Q: What does ωB97M-V//ωB97X-D3(BJ) give for H⁺ fragment ion production via e⁻ + YH2(NH2) → YH(NH2) + H⁺ + 2e⁻ in the gas phase (remark: not checked against measurements)?
A: The thermochemical threshold energy at 0 K is 16.60 eV.